DFT results

Within r²SCAN+U, Ni$_3$Cr$_{10}$O$_{18}$ (P-3) is found to have an average Bader charge of Ni of 1.30 e, an average Bader charge of Cr of 1.86 e and an average Bader charge of O of -1.25 e.

BaB$_4$O$_6$F$_2$ (Cc) was studied in r²SCAN, where its average Bader charge of Ba equals 1.74 e, its average Bader charge of B equals 2.45 e, its average Bader charge of O equals -1.63 e and its average Bader charge of F equals -0.86 e.

La$_2$HgC$_2$ (C2/c) was studied in r²SCAN, where its average Bader charge of La equals 1.59 e, its average Bader charge of Hg equals -0.95 e and its average Bader charge of C equals -1.11 e.

BaPt6Sb4 (I-42m) was studied in r²SCAN, where its average Bader charge of Ba equals 1.31 e, its average Bader charge of Pt equals -0.63 e and its average Bader charge of Sb equals 0.62 e.

Within r²SCAN, WFeP (P2$_1$/m) is found to have an average Bader charge of W of 0.91 e, an average Bader charge of Fe of 0.08 e and an average Bader charge of P of -0.99 e.

Within r²SCAN, CaAu$_3$Zn$_2$ (Cmcm) is found to have an average Bader charge of Ca of 1.51 e, an average Bader charge of Au of -0.76 e and an average Bader charge of Zn of 0.39 e.

Within r²SCAN, Pb$_4$Ti$_3$TeO$_{13}$ (R3m) is found to have an average Bader charge of Pb of 1.40 e, an average Bader charge of Ti of 2.37 e, an average Bader charge of Te of 3.50 e and an average Bader charge of O of -1.25 e.

Cs$_4$Cu$_3$F$_{10}$ (C2/m) was studied in r²SCAN+U, where its average Bader charge of Cs equals 0.92 e, its average Bader charge of Cu equals 1.40 e and its average Bader charge of F equals -0.79 e.

Within r²SCAN, Pd$_2$ZrTe$_4$ (Cmcm) is found to have an average Bader charge of Pd of -0.09 e, an average Bader charge of Zr of 1.68 e and an average Bader charge of Te of -0.37 e.

Ni$_7$Rh$_2$Cu$_2$ (P-1) was studied in r²SCAN, where its average Bader charge of Ni equals 0.06 e, its average Bader charge of Rh equals -0.29 e and its average Bader charge of Cu equals 0.09 e.

Ta$_4$Zn$_5$ (I4/mmm) was studied in r²SCAN, where its average Bader charge of Ta equals 0.44 e and its average Bader charge of Zn equals -0.35 e.

Ca3NpO6 (R-3) was studied in r²SCAN+U, where its average Bader charge of Ca equals 1.59 e, its average Bader charge of Np equals 2.78 e and its average Bader charge of O equals -1.26 e.

Y$_5$InGe$_2$ (I4/mcm) was studied in r²SCAN, where its average Bader charge of Y equals 1.42 e, its average Bader charge of In equals -2.56 e and its average Bader charge of Ge equals -2.19 e.

Within r²SCAN+rVV10, K6SbO5Br (F-43m) is found to have an average Bader charge of K of 0.82 e, an average Bader charge of Sb of 2.74 e, an average Bader charge of O of -1.36 e and an average Bader charge of Br of -0.87 e.

Sr2La2MgRu3O12 (P1) was studied in r²SCAN, where its average Bader charge of Sr equals 1.62 e, its average Bader charge of La equals 2.16 e, its average Bader charge of Mg equals 1.76 e, its average Bader charge of Ru equals 1.82 e and its average Bader charge of O equals -1.23 e.

RbPu$_4$O$_{12}$ (P-1) was studied in r²SCAN+U, where its average Bader charge of Rb equals 0.86 e, its average Bader charge of Pu equals 2.70 e and its average Bader charge of O equals -0.97 e.

Within r²SCAN, SrNi$_2$As$_2$ (I4/mmm) is found to have an average Bader charge of Sr of 1.42 e, an average Bader charge of Ni of 0.00 e and an average Bader charge of As of -0.71 e.

Within r²SCAN+rVV10, Ba$_3$O$_2$Br (P2$_1$/m) is found to have an average Bader charge of Ba of 1.26 e, an average Bader charge of O of -1.46 e and an average Bader charge of Br of -0.86 e.

TiRuPt (Cm) was studied in r²SCAN, where its average Bader charge of Ti equals 1.53 e, its average Bader charge of Ru equals -0.40 e and its average Bader charge of Pt equals -1.12 e.

Na$_3$Cr$_2$ZrS$_6$ (C2/m) was studied in r²SCAN, where its average Bader charge of Na equals 0.86 e, its average Bader charge of Cr equals 1.36 e, its average Bader charge of Zr equals 2.20 e and its average Bader charge of S equals -1.25 e.

Sc2ZnAl3 (P63/mmc) was studied in r²SCAN, where its average Bader charge of Sc equals 1.36 e, its average Bader charge of Zn equals -1.36 e and its average Bader charge of Al equals -0.45 e.

Within r²SCAN+rVV10, C$_{26}$H$_{34}$O$_8$ (P1) is found to have an average Bader charge of C of 0.29 e, an average Bader charge of H of 0.06 e and an average Bader charge of O of -1.18 e.

Ta$_6$CrMn$_5$ (Cmmm) was studied in r²SCAN, where its average Bader charge of Ta equals 0.67 e, its average Bader charge of Cr equals -0.30 e and its average Bader charge of Mn equals -0.74 e.

Within r²SCAN, MnGaAl3 (Imma) is found to have an average Bader charge of Mn of -1.40 e and an average Bader charge of Ga of -0.48 e.